Simulation summary

Gold on the bismuth site (Au_Bi) in Pd3Bi3Sb (space group R-3) (substitution level 1/12) was studied in DFT (PBEsol), where its lattice parameter a equals 8.166 Å, its c-axis length equals 16.43 Å, its average nearest-neighbor distance at the 5-coordinate dopant site equals 2.849 Å and its ΔV_atom/V_atom equals -3.095 %.